Calculated properties

| Crystal | Space group | Functional | Bulk modulus [GPa] |
|---|---|---|---|
| tetragonal BaSr2CaPt | P4/mmm | MACE-MPA-0 (machine-learned potential) | 23 |
| BaPtAs2O8 | C2/m | GGA-PBEsol | 62 |
| monoclinic HgGa2PbBr4 | C2/m | PET-OMat-S (machine-learned potential) | 8 |
| monoclinic AgCdInS3 | Cm | PET-OMat-S (machine-learned potential) | 51 |
| orthorhombic HfTiSi | Ima2 | GGA-PBEsol | 147 |
| orthorhombic Hg3SSe2 | Cmc21 | GGA-PBEsol | 54 |
| rhombohedral Er2BiTe | R-3m | SevenNet-l3i5 (machine-learned potential) | 53 |
| trigonal Zr3S4Te2 | P3m1 | rVV10 | 33 |
| tetragonal Ti2Mo2Ru | I4/mmm | GGA-PBEsol | 222 |
| cubic CsRbSe | F-43m | LDA | 20 |
| tetragonal Mg5PdZn | P4/mmm | HISS | 50 |
| Y3InN | Pm-3m | PET-OMat-S (machine-learned potential) | 86 |
| monoclinic RuCuAl2 | Cm | GGA-PBEsol | 161 |
| Y2SSe2 | R-3m | LDA | 36 |
| tetragonal Ti2MoAu | P4/mmm | PET-OMAD-S (machine-learned potential) | 158 |
| hexagonal AgCuV2O4 | P-6m2 | GGA-PBEsol | 80 |